Formula & System & Method & Remark & Result \\
\hline
C-substituted o-ZrO2 (Pca2₁, polar) with C on 1.56% of anion sites and compensating vacancies on 1.56% of O sites & Zr32CO62 cell relaxed to zero stress, spatially uniform P reversal passing through the tetragonal configuration & r2SCAN+rVV10 & - & volume per cation site (at the transition state) 33.99 Å³; calculated band gap (at the transition state) 3.1 eV \\
gallium-doped ZrO2, monoclinic P21/c polymorph, 12.5% cation-site substitution, 3.12% of O sites vacant as compensation & on a (111) polar-phase template at 0% epitaxial strain, in its own energetically favored orientation, one Zr28Ga4O62 quasirandom configuration & r2SCAN+rVV10 & the monoclinic phase is strongly distorted & volume per cation site 35.28 Å³; mean in-plane stress (positive if tensile) 2.7 GPa \\